Calculated properties

crystal  case  theory  remark  result
gaseous ZnMe(vinyl)  name: methyl(vinyl)zinc  PBE0-D3(BJ)//ωB97X-D3(BJ)  not checked against measurements  VIE 9.27 eV; adiabatic ionisation energy 8.78 eV
gaseous Re(OH)3  name: trihydroxorhenium  ωB97M-V//ωB97X-D3(BJ)  not checked against measurements  VIE 7.83 eV; vertical electron affinity 0.30 eV; EA_adiab 0.60 eV; anion VDE 1.68 eV